Computed values

formula	symmetry	system	method	result	measured
CaIrRuGe2	I-4m2	in the unit cell of CaCoRuGe2	HSE06	density of states within about 0.2 eV of the Fermi energy 0.373 states/eV per atom	-
In5Ga	C2/m	-	r²SCAN	density of states within about 0.2 eV of the Fermi energy 0.388 states/eV per atom; unscreened plasma energy averaged over polarisation directions 9.737 eV; ⟨ρλ⟩ (orientational average) 8.145 10⁻¹⁶ Ω m²	-
1T-TaSe2	-	uniaxial strain ε = -1.6% along [11-20]	LDA (VWN)	density of states within about 0.2 eV of the Fermi energy 0.518 states/eV per atom; ⟨vF⟩ 5.312 10⁵ m/s	-
VRh2Ir	P4/mmm	-	PBEsol	density of states within about 0.2 eV of the Fermi energy 0.555 states/eV per atom; ⟨vF⟩ 4.947 10⁵ m/s; G_VRH 196.6 GPa; E_Hill 487.0 GPa; elastic modulus C11 495.6 GPa; elastic modulus C12 225.0 GPa	-
PtMn	Pm-3m	in the unit cell of NiMn	HSE12	density of states within about 0.2 eV of the Fermi energy 0.238 states/eV per atom; spin polarisation of the electronic states near the Fermi level -10.91 %; largest local magnetic moment (spin contribution) 4.232 μB	unstrained PtMn (P4/mmm): ordered moment 4.3 μB (for Mn, atomically ordered)
Pt3Sn	P6_3/mmc	-	WC	density of states within about 0.2 eV of the Fermi energy 0.572 states/eV per atom	-
Sc3ZrN4	Cmmm	-	HSE06	density of states within about 0.2 eV of the Fermi energy 0.120 states/eV per atom	-
SrAg2Ga	R-3m	uniaxial strain ε = +0.8% along [1-100]	OFR2	density of states within about 0.2 eV of the Fermi energy 0.488 states/eV per atom; ⟨vF⟩ 6.869 10⁵ m/s	-